First-principles data

monoclinic HfO2, Fe interstitial, charge -1, spin 1/2, about C1 symmetry, nucleus: Hf with 7 O at 2.05 to 2.30 Å and 1 Fe at 2.62 Å, 2.62 Å from the atom with the most spin | r2SCAN on HSE06 geometries (remark: hardly checked against measurements for such a metal; the orbital term is left out, and may be large; the isotropic part lacks core polarization) | isotropic hyperfine coupling constant of ¹⁷⁷Hf -14.6 MHz | b(¹⁷⁷Hf) in A∥ = a + 2b -1.99 MHz